niobium molybdenum arsenide NbMoAs4 (P2/m, no. 10) by GGA-PBEsol → volume 17.1 Å³ per atom
Al4PAs2Sb (I-4) by HSE → volume 23.7 Å³ per atom
Nb8Mo6FeNi intermetallic (Fmmm, no. 69) by MACE-MPA-0 (machine-learned potential) → volume 16.4 Å³ per atom
barium lead tantalum oxide BaPbTa2O6 (P4/mmm, no. 123) by MACE-MPA-0 (machine-learned potential) → volume 14.0 Å³ per atom